Calculated properties

| Compound | Symmetry | System | Theory | Remark | Result |
|---|---|---|---|---|---|
| Mo3Cr | Pm-3n | manganese at the chromium position (MnCr), 1 of 8 replaced | r2SCAN | doubtful | unit-cell edge length a 4.913 Å; average bond length at the dopant site (12 nearest neighbors) 2.755 Å; volumetric strain based on volume per atom 0.353 % |
| PdSn5 | Fmmm | - | r2SCAN | doubtful: the k-mesh, or the interpolation on it, may be too coarse | unit-cell edge length a 9.381 Å; b-axis lattice constant 9.437 Å |